DFT results

When the Ga-vacancy pair (Ga_{Zn}–Vac_{Zn}) in monoclinic InGaZnO4 in P2/m, #10 (Ga and Zn ordered in rows, charge 0, spin 1/2, about Cs symmetry, nucleus: In with 6 O at 2.12 to 2.22 Å, 2.22 Å from the atom with the most spin) is calculated with DD-PBE0 on HSE06 geometries (remark: this charge is never the stable one), the quadrupole coupling eQVzz/h of ¹¹⁵In is 150 MHz and the net spin on the atom (in its Voronoi cell) is -0.005 electrons. We ran r2SCAN on HSE06 geometries on an O vacancy defect in bixbyite In2O3 (charge +1, spin 1/2, about C1 symmetry, nucleus: In with 6 O at 2.13 to 2.22 Å, 6.74 Å from the atom with the most spin) (remark: probably depends on the cell's size) and found that its quadrupole coupling eQVzz/h of ¹¹⁵In is -113 MHz and its net spin on the atom (in its Voronoi cell) is 0.007 electrons.